- Ge2MoSi4Ta2 (C2), at 9 GPa: DFT-PBEsol density of states within about 0.2 eV of the Fermi level 0.321 states/eV per atom